Q: What does HSE06+D3 give for chlorothiazide form I (C₇H₆ClN₃O₄S₂) (remark: doubtful)?
A: The electron effective mass is 4.72 m₀.

Q: What does AM05 give for Cs₂InSb (P2₁/m) (remark: doubtful)?
A: The electron effective mass is 0.60 m₀.

Q: What does r2SCAN give for AgLuSSe₂Sr (Cmcm)?
A: The electron effective mass is 0.56 m₀.

Experiment gives unstrained In2O3 (cubic, Ia-3) an electron mass of 0.3 m_e.
Task: estimate the r2SCAN result for In₂O₃ (C2/m) (ε_biax = -3% in the (001) plane).
Answer: electron effective mass 0.17 m₀

Task: estimate the TASK result for AlGa₃N₄ (Amm2) (cell parameters taken from AlIn₃N₄).
Answer: electron effective mass 0.16 m₀

Task: estimate the AM05 result for Br₂HK (R3̄m).
Answer: electron effective mass 0.45 m₀

Task: estimate the PBEsol result for CoH₆KZn (P312).
Answer: electron effective mass 1.27 m₀

Q: What does optB88-vdW give for BAl3P2As2 (Cmm2)?
A: The electron effective mass is 0.24 m₀.

Task: estimate the HSE06 result for ferroelectric LiTaO3 (R3c) (+1.12% shear strain between [0001] and [11-20]).
Answer: electron effective mass 0.92 m₀

Q: What does r2SCAN give for Pb2CuInO3S (P4/nmm)?
A: The electron effective mass is 0.42 m₀.

Q: What does PBEsol give for Cd5Be3S7Te (Cm) (-1% uniaxial strain along [010])?
A: The electron effective mass is 0.19 m₀.

Q: What does r2SCAN give for As₂KMg₄P (P4/mmm)?
A: The electron effective mass is 0.40 m₀.

Task: estimate the r2SCAN result for CoLi₄S₇Sn₂ (C2).
Answer: electron effective mass 1.36 m₀

Task: estimate the r²SCAN+rVV10 result for Br₂Ga (Cm) (cell parameters taken from GaI₂) (remark: doubtful).
Answer: electron effective mass 1.14 m₀

Q: What does WC give for double perovskite Sr2AlTaO6 (Fm-3m)?
A: The electron effective mass is 0.79 m₀.

Task: estimate the r²SCAN+rVV10 result for C₅H₉Br₄Hg₂NO₂ (P1) (cell parameters taken from C₅H₉Cl₄Hg₂NO₂).
Answer: electron effective mass 0.81 m₀

Q: What does r²SCAN+D3(BJ) give for C₂N₂O (Pbca)?
A: The electron effective mass is 0.84 m₀.

Q: What does r2SCAN give for Br₃ClGeTl₂ (Immm)?
A: The electron effective mass is 0.16 m₀.

Task: estimate the HSE06 result for Cs₂S₃Si (C2/m) (uniaxial ε_[100] = +3%, ε_⊥ = 0).
Answer: electron effective mass 1.28 m₀

Task: estimate the LDA result for Au₃NbSe₃Te (R3m).
Answer: electron effective mass 0.21 m₀

Task: estimate the r2SCAN result for BrI₂PbTl (Pmmm) (under an applied pressure of 1.5 GPa) (remark: doubtful).
Answer: electron effective mass 0.55 m₀

Task: estimate the r2SCAN result for C₄H₇I₂NTe₂ (Cc) (remark: doubtful).
Answer: electron effective mass 2.52 m₀

Task: estimate the PBEsol result for Na2PbI4 (Imma) (Imma order with 62% unlike pairs).
Answer: electron effective mass 0.18 m₀

Q: What does PBEsol give for BeMn₃Te₄ (P4̄m2) (+0.75% uniaxial deformation along [110])?
A: The electron effective mass is 4.76 m₀.

Task: estimate the PBEsol result for zircon LuO₄V (+0.5% uniaxial deformation along [110]).
Answer: electron effective mass 1.09 m₀

In the lab, O2Si (amorphous) shows an electron mass of 0.5 m_e (film, tunnelling effective mass, thermally grown thin oxide, Fowler-Nordheim tunnelling).
Task: estimate the TASK result for O₂Si (P6₃22) (-1.6% uniaxial deformation along [0001]).
Answer: electron effective mass 0.60 m₀

Task: estimate the AM05 result for delafossite CuO₂Sc (R3̄m) ((0001) in-plane biaxial strain of +4.5%, no out-of-plane cell relaxation).
Answer: electron effective mass 0.81 m₀

Task: estimate the TASK result for PO2 (Im-3) (remark: doubtful).
Answer: electron effective mass 8.74 m₀

Task: estimate the HSE06 result for Cd₃HgTe₄ (Pmm2).
Answer: electron effective mass 0.07 m₀

As measured, Ag2Se (P212121) has an electron mass of 0.1 m_e (in equilibrium with selenium).
Q: What does HSE06 give for Ag2Se (Pn-3m)?
A: The electron effective mass is 0.27 m₀.

Task: estimate the GLLB-SC result for CuAu-ordered AlAs₂In (P4̄m2) (under an applied pressure of 2 GPa).
Answer: electron effective mass 0.10 m₀

Q: What does r2SCAN give for Cd₆PbS₂Te₈Zn₃ (P1)?
A: The electron effective mass is 0.15 m₀.